According to PBE+D3(BJ), ordered WS<sub>1.5</sub>Se<sub>0.5</sub> (P2<sub>1</sub>/m) has a mean spacing of neighbouring layers of 6.173 Å.
According to PBE+D3(BJ), ZrSnSe<sub>4</sub> (P2/m) has a mean spacing of neighbouring layers of 5.958 Å.
At the PBE+D3(BJ) level, Hf2ZrSe6 (C2/m) shows a mean spacing of neighbouring layers of 6.065 Å.
According to PBE+D3(BJ), BiSb<sub>3</sub>Se<sub>3</sub>Te<sub>3</sub> (Pm) has a mean spacing of neighbouring layers of 9.699 Å.